Calculated properties

RPBE ΔSCF on r²SCAN+rVV10 geometries run on bare C54-TiSi2(001), surface Ti atom (bonded to H and 8 Si; level with the adsorbate-free surface's top heavy atom) beside reacted SiHMe3 (split into C3H9Si (on Si and Ti) and H (on Si and Ti)), coverage 0.64 per nm² (remark: its lab check passed, but had no case like this; the thin slab distorts; the surface is metastable, as it has a lower form; its calibration, in a metal, may not carry over; other products may be lower) finished: core-level Ti 2p3/2 binding energy (from the Fermi level, calibrated to one measured line) = 453.84 eV
r²SCAN ΔSCF on r²SCAN+rVV10 geometries run on clean TiN(100), surface Ti atom (bonded to 5 N, and to N of the adsorbate; 0.1 Å below the adsorbate-free surface's top heavy atom) beside intact adsorbed trisilylamine, θ = 0.86 nm⁻² (remark: its lab check passed, but had no case like this; its calibration, in a metal, may not carry over; at best metastable, as a reacted form is lower) finished: core-level Ti 2p3/2 binding energy (from the Fermi level, calibrated to one measured line) = 454.64 eV
r²SCAN ΔSCF run on amorphous HfO2 between TiN(001) electrodes with 5.2 more O per nm², Ti atom (bonded to 1 O at 1.83 Å and 5 N at 2.09 to 2.26 Å; in the electrode's outer plane) in a stack (remark: atoms' shifts narrowly missed their lab check; one small model of the interface; the stack has a lower, rebuilt form) finished: core-level Ti 2p3/2 binding energy (from the Fermi level, calibrated to one measured line) = 455.98 eV, core-level Ti 2p binding-energy shift (relative to the mean line inside the electrode) = 0.92 eV
PBEsol ΔSCF on r²SCAN+rVV10 geometries run on anatase TiO2(001) hydroxylated to 4.7 terminal OH groups/nm², surface Ti atom (bonded to 6 O; 1.5 Å below the adsorbate-free surface's top heavy atom) beside reacted MoF6 (split into F5MoO (with O from the slab, on Ti) and F (on Ti)), θ = 0.78 nm⁻² (remark: its lab check passed, but had no case like this; the real surface's full reconstruction is left out; its calibration, in a metal, may not carry over; other products may be lower; less sure for a transition metal in a compound) finished: core-level Ti 2p3/2 binding energy (from the vacuum level of the adsorbate-free surface, calibrated to one measured line) = 463.11 eV